Computed values

| crystal | space group | method | rigidity modulus [GPa] | tensile modulus [GPa] |
|---|---|---|---|---|
| ErFe₆Ga₆ | Immm, no. 71 | DFT-r2SCAN | 73 | 184 |
| Y₆In₂C | Fm3̄m, no. 225 | DFT-r2SCAN | 44 | 106 |
| YCu₃Te₃ | R3̄, no. 148 | DFT-r2SCAN | 15 | 42 |
| In2GaP3 | I-4m2 | DFT-r2SCAN | 40 | 101 |
| SnTaO₃ | C2, no. 5 | DFT-r2SCAN | 37 | 95 |
| Hf₂NiGe | P2₁/m, no. 11 | DFT-r2SCAN | 78 | 201 |
| InGa₃N₄ | Cm, no. 8 | DFT-r2SCAN | 92 | 235 |
| CuFeO₃ | C2/m, no. 12 | r2SCAN+U | 46 | 115 |